DFT results

When O_i near the SiO2/4H-SiC(1-100) interface (0.1 Å into the amorphous SiO2 from interface 2, bonded to 1 C + 2 Si at charge +2, bonded to 2 Si at charge -2) is calculated with HSE (remark: one site in one model; this method missed its lab check), the E_t − E_v (+2/+1), 4H-SiC is 0.28 eV, the (+2/+1) level below E_C of 4H-SiC is 2.86 eV, the (+2/+1) charge transition level above the VBM of amorphous SiO2 is 2.77 eV, the depth of the (+2/+1) defect level below the conduction band edge of amorphous SiO2 is 4.70 eV, the E_t − E_v (+1/0), 4H-SiC is 0.99 eV and the (+1/0) level below E_C of 4H-SiC is 2.14 eV.